{"formula": "Ga2Cu2GeO6", "sg": "C2/m, no. 12", "case": "under an applied pressure of 9 GPa", "xc": "hybrid DFT (HSE06)", "frequency of the lowest Γ-point optical mode (negative values denote imaginary frequencies) [cm-1]": 92.63}